DFT results

Crystal, Space group, Theory, Result
Mg2Te2O7, Cm, r2SCAN, me* 1.30 m_0
Ca2AuSi3, Fmmm, r2SCAN, volume-normalized absorption cross section of a small nanosphere in water (400–700 nm) 9.4 μm²/μm³; volume-normalized absorption cross section of a small nanosphere in water (700–1350 nm) 6.7 μm²/μm³
Na3V(BO3)(PO4), P2_1/m, r2SCAN+U shifted to the HSE06 gap, "E_onset (direct absorption, α = 1/μm) 3.41 eV; computed onset–gap separation (E_onset − E_gap) 0.17 eV; E_onset (direct absorption, α = 10/μm) 5.28 eV; direct optical absorption coefficient α at λ = 589 nm 0.00 per μm; theoretical maximum power conversion efficiency of a 0.5 μm thick solar cell from direct absorption 0.9 %"
CuSiF6·4H2O, P2_1/c, HSE06, maximum absolute local magnetic moment on Cu (atomic-sphere integration) 0.81 μB
C2H5K2NO5S2, P2_1/c, r2SCAN+rVV10, energy above the convex hull 79 meV per atom; cohesive energy Ec 4.26 eV per atom; calculated density 2.12 g/cc
C5H6N2OS, P2_1/c, r2SCAN+rVV10, stiffness matrix element C46 2.9 GPa
SrZrTeO6, P-31c, r2SCAN, EFG Vzz (Sr) -1.69 ×10²¹ V/m²; ηQ(Sr) 0.00; modulus of the strontium nuclear quadrupole coupling e²Qq/h 12.5 MHz; highest Sr NQR frequency 2.08 MHz; EFG Vzz (Zr) 8.49 ×10²¹ V/m²; ηQ(Zr) 0.00
Ca2ZnGe2, C2/m, r2SCAN, density of states at the Fermi level 0.13 per eV per atom